Computed values

monoclinic Ag₂MgSiSe₃S (No. 8), (110) slab by r²SCAN (remark: perhaps lowered by a distortion) -> surface formation energy 0.38 J/m^2
hexagonal TaFeB (No. 189) by r²SCAN -> theoretical density 12.49 g/cm³, E_hull (compound itself excluded from the hull) 32 meV per atom, crystal binding energy relative to isolated atoms 6.84 eV/atom, DOS(E_F) 0.39 per eV per atom
tetragonal BaAu₃Sb (No. 129) by r²SCAN -> total magnetic moment per atom 0.00 μB per atom
PbSb2O6-type SrSb2O6 (P-31m) by an optimally tuned hybrid (PBE-based) -> tuned SR EXX fraction 26.9 %, spatial spread of the Wannier orbital on which the hybrid functional is tuned 0.92 Å²
hexagonal CoOs₃ (No. 187), (202̄1) slab by r²SCAN -> surface formation energy 3.26 J/m^2
cubic Cr₂Re (No. 227) by r²SCAN -> enthalpy of formation 0.19 eV/atom
mullite-type Bi₂Fe₂Al₂O₉ by HSE06 fit to orders, Monte Carlo (remark: classical, and 26 K with the quantum factor) -> Néel point from a fit to magnetic orders with the HSE06 hybrid functional 19 K
MgBeSi2Sb4 (I-4) by r²SCAN -> enthalpy of formation -0.01 eV/atom
HfFe6Ga6 (Immm) by r²SCAN -> maximum local magnetic moment 2.53 Bohr magnetons, μ_0M 0.899 T, modulus of the electron spin polarization P(E_F) 42 %, energy of the lowest non-ferromagnetic order relative to the ferromagnetic state 28 meV per magnetic atom
orthorhombic KGe₂N₃ (No. 36) by AFQMC on cohesion (against r2SCAN) -> AFQMC correction to E_coh 0.10 eV/atom
ZrTi3N (Pm-3m), double counting: fixed, bands: r2scan, kelvin: 600 by r2SCAN+DMFT at 600 K with a fixed double counting, paramagnetic -> DMFT bandgap E_g in the PM phase 0.0 eV, DMFT mass enhancement 1/Z 1.12, DMFT Sommerfeld coefficient C_el/T per formula unit 10.8 mJ/(mol K²), DMFT persistent local moment 0.14 Bohr magnetons, equal-time local moment from DMFT 1.56 Bohr magnetons
rhombohedral Hf₃FeCo₈ (No. 160) by r²SCAN -> modulus of rigidity (G) 78 GPa, modulus of elasticity in tension 204 GPa